Simulation summary

a single Ru adatom at a close-packed step of Pt(100)
functional: transition-state theory on RPBE with r2SCAN+rVV10's prefactor
remark: the same calculation in r2SCAN+rVV10 missed its lab check on barriers
hop-over (roll-over) step-descent rate per path at 25 °C: 1.5e-07 s⁻¹
hop-over (roll-over) step-descent rate per path at 100 °C: 0.0011 s⁻¹
hop-over (roll-over) step-descent rate per path at 250 °C: 30 s⁻¹
hop-over (roll-over) step-descent rate per path at 400 °C: 8500 s⁻¹

lone Mg adatom at a square-microfaceted A step on Os(0001)
functional: transition-state theory on RPBE with r2SCAN+rVV10's prefactor
remark: the same calculation in r2SCAN+rVV10 missed its lab check on barriers; only a scale, as the barrier is under 3 kT
hop-over (roll-over) step-descent rate per path at 250 °C: 2.8e+11 s⁻¹
hop-over (roll-over) step-descent rate per path at 400 °C: 4.6e+11 s⁻¹

a single Al adatom at a B step (with a triangular microfacet), with Ta in every second site of its edge, of Al(111)
functional: transition-state theory on r2SCAN+rVV10
remark: this method missed its lab check on barriers; the added element's arrangement is assumed
hop-over (roll-over) step-descent rate per path at 25 °C: 3e+08 s⁻¹
hop-over (roll-over) step-descent rate per path at 100 °C: 1.8e+09 s⁻¹
hop-over (roll-over) step-descent rate per path at 250 °C: 1.5e+10 s⁻¹
hop-over (roll-over) step-descent rate per path at 400 °C: 4.7e+10 s⁻¹

isolated Zn adatom at the B-type step (triangular microfacet) on Ir(111)
functional: transition-state theory on r2SCAN+rVV10
remark: this method missed its lab check on barriers
hop-over (roll-over) step-descent rate per path at 25 °C: 2.8e+08 s⁻¹
hop-over (roll-over) step-descent rate per path at 100 °C: 1.8e+09 s⁻¹
hop-over (roll-over) step-descent rate per path at 250 °C: 1.4e+10 s⁻¹
hop-over (roll-over) step-descent rate per path at 400 °C: 4.4e+10 s⁻¹